crystal, system, method, remark, result
amorphous indium gallium zinc oxide with an atomic ratio of In:Ga:Zn = 2:2:1, "Ga atom (bonded to 4 O at 1.81 to 1.88 Å), defect-free, melt-quenched sample 3", r2SCAN with semicore states, such values missed their lab check; a learned potential made the glass, ⁷¹Ga NMR quadrupolar coupling parameter C_Q -23.5 MHz
amorphous In-Ga-O with In:Ga = 1:5, "Ga atom (neighbours O at 1.84, 1.89, 1.96, 2.00 and 2.03 Å; nearest metal Ga at 3.07 Å; 2.43 Å from the defect) at interstitial H (charge +1; as a hydroxyl; nearest metals Ga at 2.3 Å, Ga at 2.4 Å, Ga at 2.5 Å, Ga at 2.8 Å and Ga at 3.4 Å)", LAK on r2SCAN geometries, such values missed their lab check; a learned potential made the glass; includes a lasting rearrangement of the glass, ⁷¹Ga NMR quadrupolar coupling parameter C_Q -18.2 MHz; EFG tensor asymmetry 0.62
amorphous InGaZnO4 of low density (5.53 g/cm³), "Ga atom (bonded to 4 O at 1.82 to 1.89 Å), defect-free, quenched sample 7", HSE06 on r2SCAN geometries, such values missed their lab check; a learned potential made the glass, ⁷¹Ga NMR quadrupolar coupling parameter C_Q 14.2 MHz
amorphous Ga-Zn-O with Ga:Zn = 2:1, "Ga atom (bonded to 4 O at 1.79 to 1.89 Å), defect-free, melt-quenched sample 2", HSE06 on r2SCAN geometries, such values missed their lab check; a learned potential made the glass, ⁷¹Ga NMR quadrupolar coupling parameter C_Q 16.9 MHz
amorphous indium gallium zinc oxide with an atomic ratio of In:Ga:Zn = 1:3:2, "Ga atom (bonded to 4 O; 2.84 Å from the defect) at interstitial H (charge -1; as H on metal; nearest metals Zn at 1.7 Å, Zn at 1.7 Å, Ga at 2.8 Å, Ga at 3.0 Å and Ga at 3.4 Å)", LAK on r2SCAN geometries, such values missed their lab check; a learned potential made the glass; usually not the lowest form at this charge, ⁷¹Ga NMR quadrupolar coupling parameter C_Q -17.0 MHz
amorphous In-Ga-O with In:Ga = 1:1, "Ga atom (bonded to 4 O at 1.82 to 1.92 Å), defect-free, melt-quenched sample 4", r2SCAN with semicore states, such values missed their lab check; a learned potential made the glass, ⁷¹Ga NMR quadrupolar coupling parameter C_Q -12.0 MHz
amorphous indium gallium zinc oxide with an atomic ratio of In:Ga:Zn = 1:4:1, "Ga atom (bonded to 4 O; 3.28 Å from the defect) at an O vacancy (charge 0; the missing O was bonded to 1 In and 2 Ga; nearest metals In at 1.1 Å, Ga at 1.5 Å, Ga at 3.2 Å, Ga at 3.3 Å and Ga at 3.4 Å)", LAK on r2SCAN geometries, such values missed their lab check; a learned potential made the glass; includes a lasting rearrangement of the glass, ⁷¹Ga NMR quadrupolar coupling parameter C_Q -15.4 MHz
amorphous Ga-Zn-O with Ga:Zn = 1:1, "Ga atom (bonded to 4 O at 1.83 to 1.92 Å) (the lower in coupling of 2 such), defect-free, melt-quenched sample 2", r2SCAN, such values missed their lab check; a learned potential made the glass, ⁷¹Ga NMR quadrupolar coupling parameter C_Q -7.3 MHz; EFG tensor asymmetry 0.68
amorphous indium gallium zinc oxide with an atomic ratio of In:Ga:Zn = 3:1:2, "Ga atom (bonded to 4 O; 3.08 Å from the defect) at interstitial H (charge +1; as a hydroxyl; nearest metals In at 2.6 Å, In at 2.7 Å, Ga at 2.9 Å, In at 3.0 Å and Ga at 3.1 Å)", LAK on r2SCAN geometries, such values missed their lab check; a learned potential made the glass, ⁷¹Ga NMR quadrupolar coupling parameter C_Q -19.8 MHz
Ga2O3 with an amorphous structure, "Ga atom (bonded to 5 O; 2.62 Å from the defect) at interstitial H (charge -1; as a hydroxyl; nearest metals Ga at 2.6 Å, Ga at 2.6 Å, Ga at 2.8 Å, Ga at 2.8 Å and Ga at 2.9 Å)", LAK on r2SCAN geometries, "such values missed their lab check; a learned potential made the glass; metals trap two of the electrons, and in HSE06 such forms are almost never as stable as charge +1", ⁷¹Ga NMR quadrupolar coupling parameter C_Q -17.4 MHz
amorphous indium gallium zinc oxide with an atomic ratio of In:Ga:Zn = 1:2:1, "Ga atom (bonded to 5 O; 2.72 Å from the defect) at an O vacancy (charge 0; the missing O was bonded to 1 Ga and 3 Zn; nearest metals Zn at 1.5 Å, Zn at 1.6 Å, Zn at 1.6 Å, Ga at 2.7 Å and In at 3.5 Å)", r2SCAN, such values missed their lab check; a learned potential made the glass, ⁷¹Ga NMR quadrupolar coupling parameter C_Q 25.2 MHz; EFG tensor asymmetry 0.74
amorphous Ga-Zn-O with Ga:Zn = 5:1, "Ga atom (bonded to 4 O at 1.81 to 1.85 Å), defect-free, melt-quenched sample 1", r2SCAN, such values missed their lab check; a learned potential made the glass, ⁷¹Ga NMR quadrupolar coupling parameter C_Q -9.7 MHz; EFG tensor asymmetry 0.48
amorphous Ga-Zn-O with Ga:Zn = 1:2, "Ga atom (bonded to 4 O; 3.74 Å from the defect) at interstitial H (charge -1; as a hydroxyl; nearest metals Zn at 2.4 Å, Ga at 2.4 Å, Zn at 2.4 Å, Zn at 2.7 Å and Zn at 2.7 Å)", r2SCAN, "such values missed their lab check; a learned potential made the glass; metals trap two of the electrons, and in HSE06 such forms are almost never as stable as charge +1", ⁷¹Ga NMR quadrupolar coupling parameter C_Q -9.2 MHz; EFG tensor asymmetry 0.48
amorphous In-Ga-Zn oxide (In:Ga:Zn = 3:1:1), "Ga atom (bonded to 4 O; 2.92 Å from the defect) at interstitial H (charge -1; as a hydroxyl; nearest metals In at 2.7 Å, In at 2.8 Å, In at 2.9 Å, Ga at 2.9 Å and Zn at 3.1 Å)", LAK on r2SCAN geometries, "such values missed their lab check; a learned potential made the glass; it may ionize in a larger cell; metals trap two of the electrons, and in HSE06 such forms are almost never as stable as charge +1; includes a lasting rearrangement of the glass", ⁷¹Ga NMR quadrupolar coupling parameter C_Q -11.2 MHz
amorphous indium gallium zinc oxide with an atomic ratio of In:Ga:Zn = 3:2:1, "Ga atom (bonded to 5 O; 3.74 Å from the defect) at interstitial H (charge -1; as a hydroxyl; nearest metals Zn at 2.5 Å, Ga at 2.5 Å, In at 2.7 Å, In at 2.8 Å and Ga at 3.0 Å)", HSE06 on r2SCAN geometries, "such values missed their lab check; a learned potential made the glass; metals trap two of the electrons, and in HSE06 such forms are almost never as stable as charge +1", ⁷¹Ga NMR quadrupolar coupling parameter C_Q -12.9 MHz
amorphous indium gallium zinc oxide with an atomic ratio of In:Ga:Zn = 2:1:1, "Ga atom (bonded to 5 O at 1.87 to 2.03 Å), defect-free, melt-quenched sample 4", r2SCAN with semicore states, such values missed their lab check; a learned potential made the glass, ⁷¹Ga NMR quadrupolar coupling parameter C_Q -6.3 MHz